Computed values

## aqueous-phase acidic Si–Cl hydrolysis with H3O⁺ in a Si(SiH3)3–Cl cluster representing silicon after halogen etching, 4 extra explicit H2O, [etchant] = 1 M, associative pathway
ωB97M-V/C-PCM//B3LYP-D4 results
remark: this method missed its lab check; in ωB97M-V/SMD it lies below a neighboring minimum, so is no barrier from that side; probably too high, as the hydronium must stay beside the bond
ΔG of TS1 for Si-O bond formation at 25 °C with respect to the separate reactants: 48.1 kJ/mol

## HF2⁻(aq) cleavage of the Si-C linkage of SiF3-CH=CH2, a cluster representing a low-k film as made or after plasma, 3 extra explicit H2O, [etchant] = 1 M, associative pathway
ωB97M-V/C-PCM//B3LYP-D4 results
remark: this method missed its lab check; no saddle was found, so a constrained structure stands in for it
ΔG of TS1 for Si-F bond formation at 25 °C with respect to the separate reactants: 34.0 kJ/mol

## the aqueous cleavage of the Zr-O bond of Zr(OH)3-OZr(OH)3 (a cluster model of ZrO2) by oxalic acid, 3 further explicit waters, etchant at 1 mol/L, a path on which the metal first binds the new group
ωB97M-V/C-PCM//B3LYP-D4 results
remark: this method missed its lab check; in ωB97M-V/SMD it lies below a neighboring minimum, so is no barrier from that side; includes the metal's uptake of water; the metal may hold too few waters; forms with a further bridge, which can be much lower, were left out
ΔG of TS1 for Zr-O bond formation at 25 °C with respect to the separate reactants: -110.5 kJ/mol

## the aqueous cleavage of the Y-O bond of Y(OH)2(H2O)-OSi(OH)3 (a cluster model of a silicate of Y) by HF, 3 further explicit waters, etchant at 1 mol/L, a path on which the metal first binds the new group
r2SCAN-D4/SMD//B3LYP-D4 results
remark: this method missed its lab check; includes the metal's uptake of water; the metal may hold too few waters; forms with a further bridge, which can be much lower, were left out
ΔG of TS1 for Y-F bond formation at 25 °C with respect to the separate reactants: -62.4 kJ/mol
Gibbs energy with respect to the infinitely separated reactants of the intermediate with the bond intact and a new group other than water coordinated to the metal at 25 °C: -94.5 kJ/mol
relative free energy of TS2 at 25 °C (Y-O cleavage, separated reactants taken as zero): -65.3 kJ/mol

## H3O⁺-assisted cleavage of the Si–N bond of Si(NH2)F2-N(SiH3)2 (a Si3N4 model cluster) by H3PO4 in water, associative reaction path, 1 M etchant as a preformed complex, 3 added explicit waters
r2SCAN-D4/SMD//B3LYP-D4 results
remark: this method missed its lab check; no saddle was found, so a constrained structure stands in for it
ΔG of TS1 for Si-O bond formation at 25 °C with respect to the separate reactants: 13.2 kJ/mol

## aqueous Si(SiH3)3–Br + H2O reaction (Si–Br cleavage, cluster model of Si following a halogen etch), extra explicit H2O: 4, medium: pure water, mechanism: associative
ωB97M-V/C-PCM//B3LYP-D4 results
remark: this method missed its lab check; no saddle was found, so a constrained structure stands in for it
ΔG of TS1 for Si-O bond formation at 25 °C with respect to the separate reactants: 43.1 kJ/mol

## acid hydrolysis of the Ge–O bond in GeF3-OSiH3 (a cluster model of SiGe oxide) with aqueous H3O⁺, 3 extra explicit H2O, [etchant] = 1 M, associative pathway
LC-ωPBE-D3(BJ)/SMD//B3LYP-D4 results
remark: this method missed its lab check; no saddle was found, so a constrained structure stands in for it
Gibbs free energy difference ΔG at 25 °C of transition state 1 (Ge-O formation accompanied by H transfer) with respect to the sum of the isolated reactants: 39.0 kJ/mol

## aqueous Si-Ge scission with HF2⁻ as the etching species (Si(OH)F2-GeH3 cluster for SiGe), 3 extra explicit H2O, [etchant] = 1 M, associative pathway
LC-ωPBE-D3(BJ)/SMD//B3LYP-D4 results
remark: this method missed its lab check
ΔG of TS1 for Si-F bond formation at 25 °C with respect to the separate reactants: 24.9 kJ/mol
relative free energy ΔG of the adduct IM1 at 25 °C (separated reactants taken as zero): 3.8 kJ/mol
free energy of the second transition state (Si-F bond formation with 4 hydrogen transfers) with respect to the isolated reactants at 25 °C: 43.5 kJ/mol
G_rel of intermediate 2 (adduct, 25 °C, reference: reactants at infinite separation): -4.7 kJ/mol
Gibbs free energy of TS3 (Si-Ge bond cleavage) relative to the separated reactants at 25 °C: 57.9 kJ/mol
relative free energy ΔG of the bond-cleaved intermediate Int3 bearing a new group on the centre at 25 °C (separated reactants taken as zero): 35.7 kJ/mol

## Si nitride Si-N bond cleavage by HF2⁻ (SiF3-NHSiH3 cluster, aqueous phase), etchant 1 mol dm⁻³, 1 additional explicit solvent water, associative mechanism
LC-ωPBE-D3(BJ)/SMD//B3LYP-D4 results
remark: this method missed its lab check; the vibrations don't confirm a saddle; with so few waters the separated reactants lie too high, so the etchant seems too reactive
ΔG of TS1 for Si-F bond formation at 25 °C with respect to the separate reactants: 27.2 kJ/mol

## the aqueous cleavage of the Si-H bond of Si(OH)-H on an edge of a ten-atom cage cut from silicon and capped with H, as on a (100) face (a cluster model of silicon) by F⁻ with NH4⁺, 3 further explicit waters, etchant at 1 mol/L, its parts already together, associative path
LC-ωPBE-D3(BJ)/SMD//B3LYP-D4 results
remark: this method missed its lab check; the vibrations don't confirm a saddle
ΔG of TS1 for Si-F bond formation at 25 °C with respect to the separate reactants: 42.5 kJ/mol

## Ge-O bond-breaking step in wet etching of SiGe (modeled by the GeH(SiH3)2-OH cluster) by liquid water, extra explicit H2O: 3, medium: pure water, mechanism: associative
LC-ωPBE-D3(BJ)/SMD//B3LYP-D4 results
remark: this method missed its lab check; in ωB97M-V/SMD it lies below a neighboring minimum, so is no barrier from that side
ΔG_TS1 vs. isolated reactants (Ge–O bond making plus 2 H transfers, T = 25 °C): 98.9 kJ/mol
free energy of the second transition state (Ge–O bond breaking and 2 hydrogen transfers) with respect to the isolated reactants at 25 °C: 98.6 kJ/mol

## reaction SiH(OSiH3)2-SiH3 + NH2O⁻ (Si-Si cleavage, aqueous, Si native oxide cluster model), 3 extra explicit H2O, [etchant] = 1 M, associative pathway
PBE0-D3(BJ)/SMD//B3LYP-D4 results
remark: this method missed its lab check; in ωB97M-V/SMD it lies below a neighboring minimum, so is no barrier from that side
Gibbs free energy difference ΔG at 25 °C of transition state 1 (Si-O formation accompanied by H transfer) with respect to the sum of the isolated reactants: 29.6 kJ/mol